Simulation summary

RPBE run on P-for-Cu substitution at the (211) twin boundary in θ-CuAl₂, one impurity atom per 0.74 nm² (remark: not checked against measurements) finished: solute-induced change in the work of separation per solute atom in the Rice-Wang model, lowest-energy site on either fracture surface (negative = embrittling) = -1.18 eV
r2SCAN meta-GGA run on interstitial B at a Σ5 (310)[001] symmetric tilt grain boundary in C1-structured NiSi₂, one impurity atom per 0.92 nm² (remark: not checked against measurements; the fracture surfaces are metastable; the cut leaves faces that lie above the crystal's plain ones) finished: solute-induced change in the work of separation per solute atom in the Rice-Wang model, lowest-energy site on either fracture surface (negative = embrittling) = -0.07 eV, change in work of separation per unit area (solute at its most stable site on either fracture surface) = -0.01 J/m², E(solute at its most stable site on either fracture surface) − E(solute on an interstitial site in bulk NiSi₂) = -3.54 eV
r2SCAN meta-GGA run on interstitial B at the coincidence interface of tetragonal MoSi2(110) with Si-terminated 3C-SiC(111), one solute atom per 0.71 nm², matched at 4:9 surface cells, rotated by 0.1°, SiC strained by -2% and -2.3% (remark: this method missed its lab check; an idealized interface, with no sites tried inside the SiC; a lower, rearranged form isn't counted) finished: Rice-Wang strengthening energy per solute atom (positive = strengthening, negative = embrittling), solute remaining on the MoSi₂ surface = 0.19 eV, areal change in work of separation caused by the solute (negative if embrittling), solute on the MoSi₂ fracture surface = 0.04 J/m²
RPBE run on O impurity at a coherent Rh(111)–Ru(0001) interface, interfacial solute density of one atom per 0.75 nm², 1:1 surface cells in coincidence at 0°, ruthenium layer strained by -0.6% and -0.6% (remark: the same calculation in r2SCAN missed its lab check; an idealized interface, with no sites tried inside the Ru; the conductor would break within itself first) finished: free-surface minus interface segregation energy per solute atom (Rice-Wang, negative = embrittling), with the solute on the Ru fracture surface = -3.83 eV
r2SCAN meta-GGA run on Ru-segregated Mo(001)/TiN(001) coincidence interface, area per solute 0.79 nm², supercell with 8:9 surface cells, rotation angle 45°, in-plane strains in TiN of -0.7% and -0.7% (remark: this method missed its lab check; an idealized interface, with no sites tried inside the TiN) finished: Rice-Wang strengthening energy per solute atom (positive = strengthening, negative = embrittling), solute remaining on the TiN surface = 4.36 eV, areal change in work of separation caused by the solute (negative if embrittling), solute on the TiN fracture surface = 0.88 J/m²
DFT (PBEsol) run on Ni substitution for Ti at the (011) TB of C54 TiSi₂, 1 solute atom per 1.13 nm², axes chosen with a < b < c (remark: not checked against measurements) finished: solute-induced change in the work of separation per solute atom in the Rice-Wang model, lowest-energy site on either fracture surface (negative = embrittling) = -1.64 eV
RPBE run on Ta substituting for Ni at the Σ3 (112)[1-10] symmetric tilt grain boundary in CsCl-type NiAl, one solute atom per 0.80 nm² (remark: not checked against measurements) finished: solute-induced change in the work of separation per solute atom in the Rice-Wang model, lowest-energy site on either fracture surface (negative = embrittling) = -0.11 eV
r2SCAN meta-GGA run on S substituting for Al at the Σ3 (111)[1-10] symmetric tilt grain boundary in CsCl-type RuAl, one solute atom per 0.62 nm² (remark: not checked against measurements; the fracture surfaces are metastable) finished: effect of solute on work of separation, per solute atom, Rice-Wang (positive = cohesion-enhancing, negative = embrittling), without solute rearrangement to other surface sites = -1.38 eV, change in work of separation per unit area (solute left in its as-cleaved position) = -0.36 J/m², free surface segregation energy E_seg (bulk RuAl substitutional reference, solute not moved from its as-cleaved site, exothermic negative) = -1.90 eV
r2SCAN meta-GGA run on Fe segregated at the Σ9 (114)[1-10] symmetric tilt grain boundary in bcc Mo, one impurity atom per 0.84 nm² (remark: only its sign was checked against measurements) finished: solute-induced change in the work of separation per solute atom in the Rice-Wang model, lowest-energy site on either fracture surface (negative = embrittling) = -0.06 eV, change in work of separation per unit area (solute at its most stable site on either fracture surface) = -0.01 J/m²
RPBE run on F segregated at the Σ7 (21-30)[0001] symmetric tilt grain boundary in hcp Ru, one impurity atom per 0.61 nm² (remark: only its sign in r2SCAN was checked against measurements; the host has moments that may be an artifact) finished: solute-induced change in the work of separation per solute atom in the Rice-Wang model, lowest-energy site on either fracture surface (negative = embrittling) = -3.65 eV
r2SCAN meta-GGA run on interstitial B at the (211) twin boundary in C11b MoSi₂, one impurity atom per 0.85 nm² (remark: not checked against measurements) finished: effect of solute on work of separation, per solute atom, Rice-Wang (positive = cohesion-enhancing, negative = embrittling), without solute rearrangement to other surface sites = -0.38 eV, change in work of separation per unit area (solute left in its as-cleaved position) = -0.07 J/m², interstitial-solute surface segregation energy, bulk MoSi₂ reference, as-cleaved solute position (negative for favorable segregation) = -1.60 eV
r2SCAN meta-GGA run on Cu occupying Mo sites at the coincidence-lattice interface of tetragonal MoSi₂(110) against Ti-terminated TiN(111), area per solute 0.71 nm², supercell with 4:9 surface cells, rotation angle 0.1°, in-plane strains in TiN of 0.9% and 0.6% (remark: this method missed its lab check; an idealized interface, with no sites tried inside the TiN; the conductor would break within itself first) finished: Rice-Wang strengthening energy per solute atom (positive = strengthening, negative = embrittling), solute remaining on the MoSi₂ surface = -0.74 eV, areal change in work of separation caused by the solute (negative if embrittling), solute on the MoSi₂ fracture surface = -0.17 J/m²
RPBE+D4 run on S substituting for Cu at the coincidence interface of Al-terminated θ-CuAl2(001) with two sheets of graphene, one solute per 1.08 nm² of interface, 3:20 surface-cell match, rotation angle 15°, graphene under 3.5% and -0.4% in-plane strain (remark: the same calculation in r2SCAN missed its lab check; an idealized interface, with no sites tried inside the graphene) finished: Rice-Wang strengthening energy per solute atom (positive = strengthening, negative = embrittling), solute remaining on the CuAl₂ surface = -0.26 eV
r2SCAN meta-GGA run on P solute at the fcc Cu Σ5 (001) twist grain boundary, one impurity atom per 0.64 nm² (remark: only its sign was checked against measurements) finished: effect of solute on work of separation, per solute atom, Rice-Wang (positive = cohesion-enhancing, negative = embrittling), without solute rearrangement to other surface sites = -0.47 eV, change in work of separation per unit area (solute left in its as-cleaved position) = -0.12 J/m²
r2SCAN meta-GGA run on H at the Σ3 (112)[1-10] symmetric tilt grain boundary in fcc Rh, one solute atom per 0.71 nm² (remark: only its sign was checked against measurements) finished: solute-induced change in the work of separation per solute atom in the Rice-Wang model, lowest-energy site on either fracture surface (negative = embrittling) = -0.62 eV, change in work of separation per unit area (solute at its most stable site on either fracture surface) = -0.14 J/m²
RPBE run on interstitial H at a Σ5 (310)[001] symmetric tilt grain boundary in Cu3Au-structured Al₃Sc, one impurity atom per 1.06 nm² (remark: not checked against measurements) finished: solute-induced change in the work of separation per solute atom in the Rice-Wang model, lowest-energy site on either fracture surface (negative = embrittling) = -0.46 eV